Calculations on an O atom (bonded to 2 Ga; to 2 Ga and 1 Zn without the defect; 2.57 Å from the defect) at an O vacancy (charge +2; the missing O was bonded to 1 In, 2 Ga and 1 Zn; nearest metals In at 2.4 Å, Ga at 2.5 Å, Zn at 2.5 Å, Ga at 2.7 Å and Ga at 3.3 Å) in low-density amorphous structure of InGaZnO<sub>4</sub> at 5.53 grams per cubic centimetre with HSE06 on r2SCAN geometries (remark: such values missed their lab check; a learned potential made the glass; the sign means little, as η is near 1) yield an oxygen-17 quadrupolar coupling C_Q of 4.91 MHz.